Within DFT-HSE06, Hf1 Pd8 in No. 139 is found to have a calculated band gap of 0.00 eV. Within DFT-HSE06, Fe1 Pd1 Se4 in No. 14 (remark: doubtful) is found to have a calculated band gap of 0.33 eV. Within DFT-HSE06, Pb2Sc2O5 in P4/mmm is found to have a calculated band gap of 1.75 eV. Within CAM-B3LYP, Tl2CuAuI6 in I4/mmm (on the lattice of Cs2CuAuI6) is found to have a calculated band gap of 3.82 eV. Cu3 Ti2 in No. 139 (biaxial ε_∥ = +0.5%, (001) plane) was studied in DFT-HSE06, where its calculated band gap equals 0.00 eV. Pd6 Sb1 Ta1 in No. 123 was studied in HSE12s, where its calculated band gap equals 0.00 eV. Ru1 Ti3 Zn2 in No. 139 (56% unlike-species pairs, I4/mmm ordering) was studied in DFT-PBEsol, where its calculated band gap equals 0.00 eV. Within DFT-PBEsol, Cu2 S1 Te1 in No. 160 is found to have a calculated band gap of 0.00 eV. AlGa3P2As2 in Cm (at 2 GPa) was studied in DFT (LDA) (remark: doubtful: the result may owe much to the strain of another method's geometry), where its calculated band gap equals 1.21 eV. Within GW (G0W0 from r2SCAN), CsCaI3 (caesium calcium iodide) in No. 63 (using the CsPbI3 cell parameters) is found to have a calculated band gap of 6.12 eV. Within DFT-HSE06, Cd1 Te2 Zn1 in No. 33 (uniaxial strain ∥ [001]: -1.2%) is found to have a calculated band gap of 1.91 eV. A sheet of SnSeTe was studied in DFT-HSE06 (remark: doubtful: the gap is so narrow that the bands may be crossed or inverted), where its calculated band gap equals 0.13 eV. Cd2 Hg1 Mg2 Te5 in No. 8 was studied in DFT (LDA), where its calculated band gap equals 0.90 eV. LaTeO in Cmce (+1.5% biaxial strain in the (001) plane) was studied in mBEEF, where its calculated band gap equals 0.00 eV. Within GW (G0W0 from r2SCAN), Pb2Cd3SeTe4 in Cm is found to have a calculated band gap of 1.71 eV. Ba4 Li1 O12 Ta3 in No. 229 was studied in evGW@r2SCAN, where its calculated band gap equals 5.20 eV.